[DFT-r2SCAN] YZn2Al3 intermetallic in No. 12: DOS at EF = 0.34 per eV per atom
[DFT-r2SCAN] ZrSiP2 in Pm: DOS at EF = 0.013 per eV per atom
[DFT-r2SCAN] Sc5PtAg4 intermetallic in No. 123: DOS at EF = 0.65 per eV per atom
[DFT-r2SCAN] TiAgB in R3m: DOS at EF = 0.45 per eV per atom
[DFT-r2SCAN] UPdSb in P63/mmc: DOS at EF = 0.40 per eV per atom
[DFT-r2SCAN] Ta3NbFe2 intermetallic in No. 123: DOS at EF = 0.69 per eV per atom
[DFT-r2SCAN] La11Pd4Al9 intermetallic in No. 65: DOS at EF = 0.55 per eV per atom
[DFT-r2SCAN] Heusler Ni2ZrGa in Fm-3m: DOS at EF = 0.80 per eV per atom